Simulation summary

r2SCAN + spin-orbit coupling predicts that orthorhombic CuLaBaSe3 (Cmcm, no. 63) has a undoped Seebeck coefficient with scattering by density of states (600 K) of -986 μV/K.

HSE06 + spin-orbit coupling gives Sb2Te3 (P-3m1) a undoped Seebeck coefficient with scattering by density of states (300 K) of 71 μV/K and a undoped Seebeck coefficient with scattering by density of states (900 K) of 2 μV/K.

r2SCAN + spin-orbit coupling gives α-V2O5 (Pmmn, no. 59) a undoped Seebeck coefficient with scattering by density of states (900 K) of -181 μV/K.

HSE06 + spin-orbit coupling gives rhombohedral Ca4GeSi (R-3m, no. 166) a undoped Seebeck coefficient with scattering by density of states (600 K) of -798 μV/K and a undoped Seebeck coefficient with scattering by density of states (900 K) of -526 μV/K.

HSE06 + spin-orbit coupling predicts that rhombohedral B6C (R-3m, no. 166) has a undoped Seebeck coefficient with scattering by density of states (300 K) of -268 μV/K, a undoped Seebeck coefficient with scattering by density of states (600 K) of -173 μV/K and a undoped Seebeck coefficient with scattering by density of states (900 K) of -139 μV/K.

HSE06 + spin-orbit coupling gives Cs2PtI6 (Fm-3m) a undoped Seebeck coefficient with scattering by density of states (600 K) of -868 μV/K and a undoped Seebeck coefficient with scattering by density of states (900 K) of -593 μV/K.

r2SCAN + spin-orbit coupling predicts that orthorhombic BiBa2SbS5 (Cmc2_1, no. 36) (remark: The undoped crystal's own electrons and holes change the coefficient by 10 μV/K or more up to 10²⁰ per cm³ at 300 K, up to 10²⁰ at 600 K and up to 10²⁰ at 900 K, and the second set's often at heavier doping and lower temperature too. Those values hang on the gap, and on giving electrons and holes the same relaxation time. r2SCAN can close a real gap. HSE06 gives these bands a gap of 0.22 eV) has a undoped Seebeck coefficient with scattering by density of states (600 K) of -3 μV/K and a undoped Seebeck coefficient with scattering by density of states (900 K) of 27 μV/K.